First-principles data

Q: What does r2SCAN meta-GGA give for Sr6MnN5 (space group P63/mcm)?
A: The average atomic basin volume of strontium from Bader analysis is 19.8 Å³, the average atomic basin volume of manganese from Bader analysis is 20.4 Å³ and the average atomic basin volume of nitrogen from Bader analysis is 21.6 Å³.

Task: estimate the r²SCAN+U result for VHg2F8 (space group C2/m).
Answer: magnitude of the V spin magnetic moment with spin-orbit coupling 0.76 Bohr magnetons

Q: What does r2SCAN meta-GGA give for LiLaZn2H8 (space group P-3)?
A: The energy separation between the two highest valence bands is 0.00 eV.

Task: estimate the r²SCAN+U result for MnBiLi4O6 (space group C2).
Answer: hole effective mass along b 4.6 mₑ, hole effective mass at 16 degrees from the direction perpendicular to the ab plane 4.8 mₑ and effective mass of holes at 16° to the a-axis 20 mₑ

Q: What does r²SCAN+U give for YMnW2O8 (space group P-1)?
A: The single-crystal elastic constant C45 is 2.1 GPa, the single-crystal elastic constant C46 is -10.9 GPa and the single-crystal elastic constant C56 is 5.7 GPa.

Q: What does r2SCAN meta-GGA give for PtIrVTa (space group Pmmm)?
A: The plasma energy is 4.61 eV, the Fermi velocity vF (rms) is 4.94 ×10⁵ m/s, the interconnect figure of merit ρλ is 12.6 ×10⁻¹⁶ Ω m², the min. plasma freq. is 4.31 eV, the highest plasma frequency ωp in any direction is 5.05 eV and the product of bulk resistivity and mean free path (ρ0λ) along the optimal axis is 11.1 ×10⁻¹⁶ Ω m².

Q: What does r²SCAN+rVV10 give for BiPd2Ba (space group Pmmn)?
A: The magnitude of e²qQ/h at the Pd site is 190 MHz, the highest pure quadrupole resonance frequency of palladium is 56.6 MHz, the electric field gradient Vzz at Bi is -22.1 ×10²¹ V/m², the ηQ(Bi) is 0.31, the magnitude of e²qQ/h at the Bi site is 225 MHz and the highest pure quadrupole resonance frequency of bismuth is 37.2 MHz.

Q: What does r²SCAN+rVV10 give for C10H14CoN4O8 (space group P-1)?
A: The nearest-neighbour O–H distance is 0.97 angstrom, the nearest-neighbour C–H distance is 1.08 angstrom, the nearest-neighbour C–O distance is 1.25 angstrom, the nearest-neighbour C–N distance is 1.33 angstrom and the nearest-neighbour Co–N distance is 2.07 angstrom.

Q: What does r2SCAN meta-GGA give for AlMgCa2 (space group P4/mmm)?
A: The magnitude of e²qQ/h at the Mg site is 4.13 MHz, the highest pure quadrupole resonance frequency of magnesium is 1.24 MHz, the electric field gradient Vzz at Al is 1.46 ×10²¹ V/m², the ηQ(Al) is 0.00, the magnitude of e²qQ/h at the Al site is 5.17 MHz and the highest pure quadrupole resonance frequency of aluminum is 1.55 MHz.

Task: estimate the r2SCAN meta-GGA result for PtNa2Se2 (space group Cmc21).
Answer: B0 37 GPa

Task: estimate the r2SCAN meta-GGA result for GaPtSr (space group P213).
Answer: nearest-neighbour Pt–Ga distance 2.44 angstrom and nearest-neighbour Sr–Pt distance 3.15 angstrom

Task: estimate the r²SCAN+rVV10 result for Cu2SiTe3 (space group Imm2).
Answer: single-crystal elastic constant C11 97.1 GPa, single-crystal elastic constant C12 31.4 GPa, single-crystal elastic constant C13 54.8 GPa, single-crystal elastic constant C22 111 GPa, single-crystal elastic constant C23 45.4 GPa and single-crystal elastic constant C33 83.0 GPa

Task: estimate the r²SCAN+rVV10 result for TlKRb2Cl6 (space group P21/c).
Answer: energy separation between the two highest valence bands 0.00 eV

Task: estimate the r2SCAN meta-GGA result for Sn3P2O8 (space group P21/c).
Answer: n-type DOS effective mass 1.6 mₑ, effective density of states in the conduction band at 300 K 5.3e+19 per cm³, gap to the next-higher conduction band 0.00 eV, mh* 1.7 mₑ, m*_DOS,h 2.4 mₑ and hole effective density of states (Nv) at 300 K 9.1e+19 per cm³

Task: estimate the r2SCAN meta-GGA result for AuPd12Fe6 (space group R-3).
Answer: local magnetic moment on Fe 3.39 Bohr magnetons

Task: estimate the r2SCAN meta-GGA result for WAmBaKO6 (space group F-43m).
Answer: K 3p electron count per atom (filled states) 5.9, VBM-referenced center of mass of the occupied K 3p partial DOS -13.92 eV, Ba 5p electron count per atom (filled states) 5.9, VBM-referenced center of mass of the occupied Ba 5p partial DOS -13.20 eV, Am 6d electron count per atom (filled states) 1.2 and VBM-referenced center of mass of the occupied Am 6d partial DOS -4.57 eV

Task: estimate the r2SCAN meta-GGA result for PdMgSc2 (space group P4/mmm).
Answer: mean atomic volume 19.8 Å3/atom

Q: What does r2SCAN meta-GGA give for ScAgSrS3 (space group P21/m)?
A: The single-crystal elastic constant C46 is 2.5 GPa.

Task: estimate the r²SCAN+rVV10 shifted to the HSE06 gap result for VHg2RbBr8 (space group P-1).
Answer: n (λ = 589 nm, E at 31° to b) 1.96, n (λ = 589 nm, E at 37° to a) 2.02 and 589 nm refractive index for polarization 54° off the c-axis 2.17

Q: What does r²SCAN+rVV10 give for SnIn2Se5 (space group P1)?
A: The single-crystal elastic constant C24 is -2.6 GPa, the single-crystal elastic constant C25 is 0.8 GPa, the single-crystal elastic constant C26 is 1.9 GPa, the single-crystal elastic constant C34 is -6.6 GPa, the single-crystal elastic constant C35 is -0.9 GPa and the single-crystal elastic constant C36 is -1.7 GPa.

Q: What does r2SCAN meta-GGA give for IrTi3Hf2 (space group P63/mmc)?
A: The avg. Bader charge (Hf) is 0.72 e, the avg. Bader charge (Ti) is 0.47 e and the avg. Bader charge (Ir) is -2.84 e.

Q: What does r2SCAN meta-GGA give for CaSc2Ni2 (space group P4/mbm)?
A: The reflectance at 450 nm is 48 %, the reflectance at 550 nm is 51 %, the reflectance at 633 nm is 51 % and the reflectance at 650 nm is 51 %.

Q: What does r2SCAN meta-GGA give for ThVO4F (space group C2/m)?
A: The electron band mass is 2.20 mₑ.

Q: What does r2SCAN meta-GGA give for Ba2VO3(PO4) (space group Cm)?
A: The band-gap shift per unit pressure is 16.6 meV/GPa, the calculated band-gap deformation potential dE_g/d ln V is -0.76 eV, the calculated derivative of the smallest direct gap with respect to ln V is -0.79 eV and the bulk modulus is 46.1 GPa.

Task: estimate the r²SCAN+rVV10 result for 119Sn Mössbauer spectroscopy of SnPaRb2Te4 (space group P2/m).
Answer: Sn isomer shift relative to CaSnO3 or SnO2 3.70 mm/s, quadrupole splitting ΔEQ of Sn -0.24 mm/s, electric field gradient Vzz at Sn 2.95 ×10²¹ V/m² and ηQ(Sn) 0.07

Q: What does r2SCAN meta-GGA give for AlCo2Pr2 (space group Immm)?
A: The 400–700 nm absorption cross section per volume of a sphere in water in the small-particle limit is 16 μm²/μm³ and the 700–1350 nm absorption cross section per volume of a sphere in water in the small-particle limit is 4.5 μm²/μm³.

Task: estimate the r²SCAN+rVV10 result for Nb8PtS20 (space group C2/m).
Answer: single-crystal elastic constant C46 -11.6 GPa

Q: What does r2SCAN meta-GGA give for 99Ru Mössbauer spectroscopy of Ru2BaO6 (space group Pbam)?
A: The Ru Mössbauer shift δ (w.r.t. Ru metal) is 0.02 mm/s, the eQV_zz(Ru) is 0.19 mm/s, the electric field gradient Vzz at Ru is 2.51 ×10²¹ V/m² and the ηQ(Ru) is 0.74.

Q: What does HSE06 hybrid DFT give for InCu6O8Cl (space group Fm-3m)?
A: The calculated E_gap is 0.00 eV.

Task: estimate the r2SCAN meta-GGA result for ZnPtCa (space group Cmcm).
Answer: avg. Bader charge (Ca) 1.37 e, avg. Bader charge (Pt) -1.51 e and avg. Bader charge (Zn) 0.14 e

Task: estimate the HSE06 hybrid DFT result for FeBi3O6 (space group Cmc21).
Answer: calculated E_gap 3.07 eV

Task: estimate the r2SCAN meta-GGA result for GaBa3Ge3 (space group Imm2).
Answer: B0 37 GPa